Computed values

We ran r²SCAN+rVV10 on AsH3 adsorbed on Ge(100)-(2×1), with one H on each dimer atom (coverage 0.78 per nm², intact) and found that its deformation energy of the substrate is 0.00 eV, its E(adsorbate in adsorbed geometry) − E(relaxed free adsorbate) is 0.00 eV, its interaction energy of the strained adsorbate and surface in the distortion/interaction analysis is -0.21 eV, its adsorption energy contribution from nonlocal vdW correlation is -0.15 eV, its ΔZPE_ads is 0.03 eV and its maximum harmonic frequency of the adsorbate is 2188 1/cm.
When the dissociation of an isolated CrO2Cl molecule into CrO2 and Cl⁻ upon capture of a free electron is calculated with r²SCAN-D4//ωB97X-D3(BJ) (remark: not checked against measurements; the double hybrid and the other functionals disagree), the thermochemical onset at 0 K is 0.51 eV.
We ran PW6B95-D3(BJ)//ωB97X-D3(BJ) on the product complex of the gas-phase reaction SiCl(CH3)3 + Si(OH)3(Si(OH)3) → Si(CH3)3(Si(OH)3) + SiCl(OH)3 (singlet; second reactant: a molecular model of an oxygen vacancy, which is an Si-Si bond; surface modeled: silica) (remark: not checked against measurements) and found that its ΔH_298 with respect to the isolated reactants is -37.7 kJ mol⁻¹.
When a C atom (in CH2O2; bonded to H and 2 O, and to C of the surface) of reacted HCOOH (turned into C2H5O2 (with CH3 from the slab, on Si)) on SiO2 (amorphous, Si-CH3 coverage 4.1 nm⁻²) (adsorbed at a surface density of 0.69 × 10¹⁴ per cm²) is calculated with PBEsol ΔSCF on r²SCAN+rVV10 geometries (remark: not checked against measurements; one small patch, and a learned potential made the glass; other products may be lower), the C 1s CLS (ref. C bonded to H and 2 O in HCOOH gas) is -2.43 eV.
When Cl migration by the vacancy mechanism in α-Al2O3 (R-3c) (path: the lowest for long-range travel, on O's site, paired with a vacancy of O, charge +3) is calculated with DFT-HSE06 (remark: a rival form or path lies close; the pair may not be bound; not checked against measurements), the ΔP_min, lowest principal value of the transition-state elastic dipole tensor less the orientational average of the ground-state one (P > 0 for expansion) is -5.1 eV, the intermediate principal value of the saddle-point elastic dipole tensor relative to the orientation-averaged ground state (positive = expansive) is 13.1 eV and the highest principal value of the activation elastic dipole tensor (saddle point minus orientation-averaged ground state, positive for expansion) is 14.5 eV.
We ran harmonic transition-state theory on rev-vdW-DF2 on the reaction Co(iPr-amd)2* + H* → Co(iPr-amd)* + HiPr-amd* on Co/Si-terminated CoSi(100) (HiPr-amd: N,N'-diisopropylacetamidine, iPr-amd: N,N'-diisopropylacetamidinate) (remark: this method missed its lab check on barriers; close to its periodic image, so may depend on the cell's size; the barrier may be far too high, as the path may not begin at the reactant's lowest pose) and found that its log10 of the forward rate constant in s⁻¹ at 200 °C, per site at unit coverages is 1.0, its log10 of the forward rate constant in s⁻¹ at 300 °C, per site at unit coverages is 3.1, its log10 of the forward rate constant in s⁻¹ at 400 °C, per site at unit coverages is 4.6 and its log10 of the reverse rate constant in s⁻¹ at 300 °C, per site at unit coverages is -1.0.
When a regular Si-Si bond with added 2 H near the interface of nitrided SiO2 on Si(001) (1.2 Å into the Si from interface 1) is calculated with DFT-r2SCAN (remark: one site in one model; shallow levels aren't counted), the charge state of lowest formation energy over the whole Si band gap is 0.00 e.
When oxygen interstitial defect in a-In-Ga-O, In/Ga = 1/2 (site whose q = 0 relaxed structure is a peroxide, cation distances 1.97 Å (Ga) and 1.99 Å (Ga) for one O, 2.13 Å (Ga) and 2.23 Å (In) for the other) is calculated with DFT-r2SCAN (remark: a learned potential made the glass; not checked against measurements, and a related check on crystals missed; the RPA puts such levels lower in energy; one site in one model), the Ec − ε(0/2−) is 0.88 eV.
When the reaction Ir(CH2CHCH2)2* + O* → Ir(CH2CHCH2)* + CH2CH(CH2)O* on Ir(211) is calculated with rev-vdW-DF2 (remark: this method missed its lab check; only an estimate, as no saddle converged), the activation energy relative to the separately adsorbed reactants is 2.59 eV.
We ran HSE06+rVV10 on r²SCAN+rVV10 geometries on one Al adatom on free-standing 1L 1H-MoS2 with one substitutional Re (Re_Mo) (adsorption minimum, periodically repeated 81-atom sheet) and found that its HOMO energy referenced to vacuum at the atom-bearing face is -4.93 eV and its LUMO energy relative to the vacuum level on the atom's side is -4.12 eV.
We ran PBE0-D3(BJ)/SMD//B3LYP-D4 on water attack facilitated by H3PO4(aq) on the SiN_x model cluster Si(NH2)3-NHSiH3 with rupture of the Si–N bond (3 additional explicit waters, etchant concentration 1 mol/L, associative mechanism, alternative to the lowest-energy path located) (remark: this method missed its lab check; ωB97M-V's Si-N barriers are far below those from measured etch rates) and found that its activation free energy at 25 °C (largest rise from the reactants or any earlier minimum) is 73.9 kJ mol⁻¹.
We ran DFT-HSE06 on an added N atom (bonded to 2 Al at 1.84 to 1.94 Å, 1 Ga at 1.97 Å and 1 Zn at 2.00 Å; 1.2 Å into the amorphous Al2O3 from the interface) at an O vacancy with 2 N in place of 2 O beside it (charge +3; spin moment 1 μB; 1.3 Å into the amorphous Al2O3 from the interface) in a stack of amorphous Al2O3 on amorphous InGaZn4O7 (remark: one small model of the interface; includes a wider rearrangement of the stack; atoms move off their sites) and found that its ground-state intrinsic atomic orbital (IAO) charge on the nitrogen atom is -1.15 e.
When a Ga atom (bonded to 5 O; 3.92 Å from the defect) at an O vacancy (charge 0; the missing O was bonded to 3 Ga; nearest metals Ga at 1.5 Å, Ga at 1.6 Å, Ga at 2.3 Å, In at 3.1 Å and Ga at 3.4 Å) in In-Ga-O in the amorphous phase (In:Ga at. ratio 1:5) is calculated with HSE06 on r²SCAN geometries (remark: such values missed their lab check; a learned potential made the glass), the C_Q (e²qQ/h) of ⁷¹Ga is -15.9 MHz.
When an O atom (bonded to C and Al; accepting 2 H bonds from N) of intact adsorbed AlMe2(OiPr) on β-Si3N4(0001) surface with 6.0 NH2 and 6.0 NH groups per nm² (adsorbed at a surface density of 0.67 × 10¹⁴ per cm²) is calculated with r²SCAN on r²SCAN+rVV10 geometries, the Bader atomic charge q(O) in the electronic ground state is -1.38 e, the net Bader charge of the core-ionized oxygen atom, core-hole charge included is -0.79 e and the change in adsorbate Bader electron population from the ground state to the core-hole state (overestimates electron transfer) is 0.10.
We ran dielectric-dependent range-separated hybrid r²SCAN on Ge on N's site in free-standing monolayer h-BN (remark: such values missed their lab check) and found that its ε(+/0) − Ev is 1.82 eV, its vacuum-aligned ε(+1/0) is -6.03 eV, its ε(0/−) − Ev is 4.49 eV and its vacuum-aligned ε(0/-1) is -3.35 eV.
When HfO2 with the tetragonal P42/nmc structure (epitaxially strained to the (111) plane of the polar phase at +1% biaxial strain, in its own lowest-energy orientation) is calculated with DFT-r2SCAN (remark: not checked against measurements), the shortest pseudocubic lattice parameter is 5.070 Å, the second-longest pseudocubic lattice parameter is 5.071 Å and the maximum pseudocubic lattice parameter is 5.217 Å.
When a Zn atom (bonded to 4 O; 2.71 Å from the defect) at interstitial H (charge -1; as a hydroxyl; nearest metals Zn at 2.5 Å, Zn at 2.5 Å, Zn at 2.7 Å, In at 2.9 Å and Zn at 3.1 Å) in In-Zn-O in the amorphous phase (In:Zn at. ratio 1:2) is calculated with DFT-r2SCAN (remark: not checked against measurements; a learned potential made the glass; it may ionize in a larger cell; metals trap two of the electrons, and in HSE06 such forms are almost never as stable as charge +1; includes a lasting rearrangement of the glass; without the cell's charged background, about 0.2 eV higher per unit of positive charge; with the core hole its sign may differ), the initial-state Zn 1s core-level binding energy shift relative to the Zn average in the defect-free film is -0.23 eV and the initial-state Zn 1s core-level shift (CLS) from the same atom's binding energy in the pristine structure is -0.14 eV.
We ran r²SCAN+rVV10 with HSE06 band edges on interstitial P in monoclinic As2Se3 (P21/c) (in the growth that favours it most, with chemical potentials relative to the elements of 0 eV for P) (remark: a lower state may be missing; not checked against measurements) and found that its formation energy (charge +3, Fermi level at VBM) is 0.08 eV, its formation energy (charge +2, Fermi level at VBM) is 0.69 eV, its formation energy (charge +1, Fermi level at VBM) is 0.91 eV, its formation energy (charge 0, Fermi level at VBM) is 1.62 eV, its formation energy (charge -1, Fermi level at VBM) is 2.48 eV and its formation energy (charge -2, Fermi level at VBM) is 4.60 eV.
We ran CCSD(T)//ωB97X-D3(BJ) on gas-phase dissociative attachment (e + V(SH)4 → SH + V(SH)3⁻) (remark: not checked against measurements; a large triples correction) and found that its thermochemical onset at 0 K is 0.48 eV.
We ran PBE0-D3(BJ)//ωB97X-D3(BJ) on GeHCl → GeCl + H (gas phase) (remark: not checked against measurements) and found that its BDE at 0 K is 2.68 eV.
When a free-standing (001) film of 5 cation layers cut from polar orthorhombic (Pca21) Hf0.5Zr0.5O2 (polar axis c, Hf and Zr in alternate planes, bare, faces named by its polarization as cut) is calculated with HSE06 on r²SCAN+rVV10 geometries (remark: not checked against measurements; the film left that phase as it relaxed, and what it became depends on the search), the slab energy in excess of the bulk crystal divided by the total area of both surfaces is 1.427 J/m^2, the energy above the bulk monoclinic (P21/c) polymorph is 538.1 meV per cation and the E_vac(P+ face) − E_vac(P− face) is 0.04 eV.
We ran ωB97M-V/C-PCM//B3LYP-D4 on the aqueous cleavage of the Si-Si bond of SiH3-SiH3 (a cluster model of silicon) by two HF (3 further explicit waters, etchant at 1 mol/L, its parts already together, direct path with no adduct) (remark: this method missed its lab check; the change with temperature is unreliable) and found that its log10 of the reaction rate per bond in 1/s from the Eyring equation at 80 °C with the preassociated etchant complex at 1 M is -7.6.
When an ordered monolayer of the sulfonic acid C6H6O3S (R-SO3H → RSO3* + H*, R = phenyl, H* on a surface anion) on unmodified Cu2O (111) surface (molecules packed at 4.84 per nm², 3 to a cell) is calculated with rev-vdW-DF2 (remark: a non-stoichiometric surface may be more stable; not every molecule is bonded to the surface; protons moved, so the layer isn't quite the equation's product; includes a rearrangement of the surface), the average number of bonds to the surface is 0.67 per molecule and the bond length ⟨r(O_mol–Cu_surf)⟩ is 1.89 Å.
We ran scalar-relativistic LDA on a two-atom system of uncharged Cr and Hg in free space (head-on approach along the lowest potential curve found, at the stated c.m. energy) (remark: not checked against measurements) and found that its distance of closest approach at 1000 eV is 0.650 Å and its distance of closest approach at 3000 eV is 0.4677 Å.